Calculated properties

CrTiN2(110) surface (P4/mmm), 8.3 Å film by PBE → average DOS within approximately ±0.2 eV of the Fermi level 0.299 states/eV per atom, near-EF spin polarization 3.18 %, largest local magnetic moment (spin contribution) 2.878 μB